First-principles data

crystal, case, theory, remark, result
gaseous ZrI2, name: zirconium diiodide, G0W0@ωB97X-D3(BJ)//ωB97X-D3(BJ), not checked against measurements, "vertical ionization energy from occupied level 7 (counted from the HOMO, degenerate levels as one) 20.6 eV; vertical ionization energy from occupied level 8 (counted from the HOMO, degenerate levels as one) 36.9 eV; vertical ionization energy from occupied level 9 (counted from the HOMO, degenerate levels as one) 38.1 eV"
cubic Sc2O3, "Mg_Sc–Zr_Sc pair, 0 charge state, at the Sc site coordinated by 6 O (2.12 Å) and the one coordinated by 6 O (2.08–2.16 Å)", DFT (r2SCAN), -, Bader charge on a single O atom at 3.6 Å from the defect centre -1.39 e; mean Bader charge on 2 Sc atoms at 4.2 Å from the defect centre 2.07 e; Bader charge on a single Sc atom at 4.8 Å from the defect centre 2.07 e